First-principles data

a-La2O3, Cu_i center, site-averaged
functional: HSE06
remark: this method failed its lab check; a learned potential made the glass
effective correlation energy U_eff at q = +2: 0.81 eV
effective correlation energy U_eff at q = +1: 2.56 eV
effective correlation energy U_eff at q = 0: -0.67 eV

a-Al2O3, As_O center, site-averaged
functional: HSE06
remark: this method failed its lab check; a learned potential made the glass
effective correlation energy U_eff at q = 0: 0.18 eV

amorphous HfO2, Ge on Hf's site, mean over sites
functional: HSE06
remark: this method failed its lab check; a learned potential made the glass
effective correlation energy U_eff at q = -1: -1.12 eV

amorphous HfSiO4, Re on Hf's site, mean over sites
functional: HSE06
remark: this method failed its lab check; a learned potential made the glass
effective correlation energy U_eff at q = +2: 1.05 eV
effective correlation energy U_eff at q = +1: 0.61 eV
effective correlation energy U_eff at q = 0: 1.26 eV

a-SiN1.333, Pt_Si center, site-averaged
functional: HSE06
remark: this method failed its lab check in oxides; a learned potential made the glass; only 3 of 6 sites gave a value
effective correlation energy U_eff at q = 0: 1.14 eV